| crystal | space group | method | result |
|---|---|---|---|
| ordered Mg$_{0.4}$Zn$_{0.6}$O | R3m | mBJ | mean electron mass 0.39 electron masses |
| ZrSiNbN$_3$ | P3m1 | MACE-MPA-0 (machine-learned potential) | elastic constant C44 139.2 GPa; Poisson's ratio (Hill average) 0.309; longitudinal speed of sound in a polycrystal 8.124 km/s; transverse speed of sound in a polycrystal 4.269 km/s; elastic Debye temperature 649.0 K |